First-principles data

Within HSE06, a regular Ge-O bond near the interface of HfO2 on Ge(001) (0.0 Å into the Ge from interface 1, the upper (001) face of Ge against HfO2, total charge 0, reaction: Ge-O + H2 → Ge-H + H-O) (remark: one path at one site in one model; the bonds that change differ from those named; an end point may not be fully relaxed; the path dips below its end; not checked against measurements) is found to have an energy of the final state relative to the neutral site alone and H2 in the gas of 0.24 eV.